First-principles data

Q: What does rev-vdW-DF2 give for the reaction CF3CCHC(CF3)O* → CF3CCHC(CF2)O* + F* on Al-terminated θ-CuAl2(001)?
A: The dTS(C-F), breaking bond is 1.59 Å, the magnitude of the imaginary vibrational wavenumber at the saddle point, slab kept rigid is 432 cm⁻¹, the Bader charge on the adsorbate in the transition state (net) is -2.73 e and the ZPE correction to the forward barrier is -0.06 eV.

Task: estimate the rev-vdW-DF2 result for the bond scission of adsorbed CF3CO that gives CF2CO* and F* on rhodium (211).
Answer: dTS(C-F), breaking bond 2.02 Å, magnitude of the imaginary vibrational wavenumber at the saddle point, slab kept rigid 261 cm⁻¹, Bader charge on the adsorbate in the transition state (net) -0.95 e and ZPE correction to the forward barrier -0.05 eV

Task: estimate the rev-vdW-DF2 result for CH3F(ads) → CH3(ads) + F(ads) on Si-terminated RhSi(011) (MnP type, axes b < a < c) (remark: a structure isn't fully relaxed).
Answer: dTS(C-F), breaking bond 1.92 Å, magnitude of the imaginary vibrational wavenumber at the saddle point, slab kept rigid 354 cm⁻¹, Bader charge on the adsorbate in the transition state (net) -0.45 e and ZPE correction to the forward barrier -0.10 eV